Simulation summary

Co$_{4}$Ag$_{4}$CuRu$_{3}$ (#8) by r2SCAN (remark: doubtful: the cell and its end members may not have kept one structure) -> excess enthalpy over a mechanical mixture of P2/m CoAgCu and P2/m CoAgRu 9.891 meV atom⁻¹